crystal  symmetry  case  method  remark  result  observed
ordered ScAl0.5In0.5  #225  -  BEEF-vdW  -  electronic density of states near the Fermi level (within about 0.2 eV) 0.535 states/eV per atom; Fermi velocity averaged over the Fermi surface 2.768 10⁵ m/s; VRH shear modulus G 26.04 GPa; polycrystalline Young's modulus (Hill) 69.41 GPa; C11 75.42 GPa; C12 66.26 GPa  -
2Ha-tantalum(IV) selenide  -  uniaxially strained by -1.6% along [1-100]  SCAN  -  electronic density of states near the Fermi level (within about 0.2 eV) 0.775 states/eV per atom  -
YTi3  P63/mmc  -  optB88-vdW  -  electronic density of states near the Fermi level (within about 0.2 eV) 1.325 states/eV per atom  -
HfZrCu  P4/mmm  -  r²SCAN+rVV10  doubtful: the average over energy may be far from the value at the Fermi level itself, and can even change the other way  electronic density of states near the Fermi level (within about 0.2 eV) 0.510 states/eV per atom  -
CaMgZnAl  #216  P = 4.5 GPa  OFR2  -  electronic density of states near the Fermi level (within about 0.2 eV) 0.277 states/eV per atom; Fermi velocity averaged over the Fermi surface 9.622 10⁵ m/s  -
In2Se  P-3m1  -  WC  -  electronic density of states near the Fermi level (within about 0.2 eV) 0.305 states/eV per atom; Fermi velocity averaged over the Fermi surface 8.393 10⁵ m/s  -
ordered Sn0.375Si0.625  #160  -  DFT (PBEsol)  -  electronic density of states near the Fermi level (within about 0.2 eV) 0.195 states/eV per atom; VRH shear modulus G 26.53 GPa; polycrystalline Young's modulus (Hill) 69.63 GPa; C11 90.23 GPa; C12 41.75 GPa; C13 42.72 GPa  -
RhSn2  Fm-3m  -2% biaxial strain in the (001) plane  rev-vdW-DF2  -  electronic density of states near the Fermi level (within about 0.2 eV) 0.424 states/eV per atom; Fermi velocity averaged over the Fermi surface 7.620 10⁵ m/s; elastic strain energy 8.080 meV/atom; mean biaxial stress (tension positive) -2.813 GPa  -
Ta2Nb3CN4  #156  using the Ta2W3CN4 cell parameters  r2SCAN meta-GGA  -  electronic density of states near the Fermi level (within about 0.2 eV) 0.261 states/eV per atom  -
CuPSe  Pmn21  -  r²SCAN-L  -  electronic density of states near the Fermi level (within about 0.2 eV) 0.417 states/eV per atom  -
Nb2RhNiCu2Al2  #115  -  HSE06 hybrid DFT  -  electronic density of states near the Fermi level (within about 0.2 eV) 0.274 states/eV per atom  -
Nb2CrMn  Fm-3m  -  HSEsol  doubtful: a missing or small moment may come from starting with too little spin, or none  electronic density of states near the Fermi level (within about 0.2 eV) 0.680 states/eV per atom  -
MgPtPd2  #123  -  DFT-LDA  -  electronic density of states near the Fermi level (within about 0.2 eV) 0.976 states/eV per atom; Fermi velocity averaged over the Fermi surface 3.824 10⁵ m/s; VRH shear modulus G 65.06 GPa; polycrystalline Young's modulus (Hill) 175.0 GPa; C11 236.7 GPa; C12 153.6 GPa  -
Zr2AlSi2  #71  -  WC  -  electronic density of states near the Fermi level (within about 0.2 eV) 0.448 states/eV per atom  -
MnGaGe  #129  [110], [001] shear strain component = +2.25%  HSE12s  -  electronic density of states near the Fermi level (within about 0.2 eV) 0.252 states/eV per atom; spin polarisation near the Fermi level 15.43 %; largest local spin magnetic moment μ_spin 4.409 Bohr magnetons  unstrained MnGaGe (Cu2Sb type, P4/nmm): ordered moment 1.66 μB (for Mn, M(I) site)
ScNiZn4  #187  using the YNiZn4 cell parameters  HSE06 hybrid DFT  -  electronic density of states near the Fermi level (within about 0.2 eV) 0.401 states/eV per atom  -